Calculated properties

Sc₃CoC₄ on InAlP₂(001)
functional: r2SCAN with HSE06 band edges
remark: this method failed its lab check
electron barrier: 0.74 eV
hole barrier: 1.49 eV